zinc-blende ZnSe (F-43m), C on Se's site, charge -2 by HSE → C–Zn distance to the 4 nearest Zn neighbors 1.96 Å, C–Zn stretching force constant for the 4 nearest Zn neighbors 9.5 eV/Å²
clean Mo(110), band of the rock of CH3 bonded to O (2 modes per cell) at the reacting site before the step OMe* → O* + CH3* (earlier: OMe is adsorbed alone), 1.1 nm² cell by GGA-PBEsol (remark: not checked against measurements) → IR band intensity per simulation cell (electric field along the surface normal) 0.1 km/mol